DFT results

## yttrium monosilicide (YSi) [Cmcm, no. 63], randomly distributed Si vacancies, 6.2 per 100 lattice sites, or 12% of the Si sites, begun with parallel moments
DFT (PBEsol) results
remark: relaxed without spin
average magnitude of the atomic magnetic moments: 0.00 μ_B
largest local magnetic moment magnitude: 0.08 μ_B

## cobalt aluminide (CoAl) [Pm-3m, no. 221], randomly located carbon interstitial defects (C_i), 2.8 per 100 lattice sites, begun with parallel moments
DFT (PBEsol) results
average magnitude of the atomic magnetic moments: 0.08 μ_B
largest local magnetic moment magnitude: 0.69 μ_B

## OsSi [Pm-3m], antisite disorder, long-range order parameter 0.75, where 1 is ordered and 0 random, begun with parallel moments
r²SCAN on PBEsol geometries results
remark: the lattice partly rebuilt itself on relaxing; this functional tends to overestimate metals' moments; relaxed without spin
average magnitude of the atomic magnetic moments: 0.00 μ_B
largest local magnetic moment magnitude: 0.06 μ_B

## dicobalt silicide (Co<sub>2</sub>Si) [Pnma, no. 62], randomly distributed Co vacancies, 12.0 per 100 lattice sites, or 18% of the Co sites, begun with parallel moments
LDA on PBEsol geometries results
remark: any ferromagnetism of this host is weak, and may not be real; a cell changed shape, which a film might not allow
average magnitude of the atomic magnetic moments: 0.02 μ_B
largest local magnetic moment magnitude: 0.37 μ_B

## MoSi2 [I4/mmm], antisite disorder, long-range order parameter 0.90, where 1 is ordered and 0 random, begun with parallel moments
r²SCAN on PBEsol geometries results
remark: this functional tends to overestimate metals' moments; relaxed without spin
average magnitude of the atomic magnetic moments: 0.00 μ_B
largest local magnetic moment magnitude: 0.38 μ_B

## trinickel aluminide (Ni<sub>3</sub>Al) [Pm-3m, no. 221], randomly located oxygen interstitial defects (O_i), 12.0 per 100 lattice sites, begun with parallel moments
LDA on PBEsol geometries results
remark: any ferromagnetism of this host is weak, and may not be real
average magnitude of the atomic magnetic moments: 0.02 μ_B
largest local magnetic moment magnitude: 0.26 μ_B

## NiAl [Pm-3m], randomly placed Ta atoms on Al sites, 11.8 per 100 lattice sites, or 24% of the Al sites, begun with parallel moments
LDA on PBEsol geometries results
average magnitude of the atomic magnetic moments: 0.00 μ_B
largest local magnetic moment magnitude: 0.00 μ_B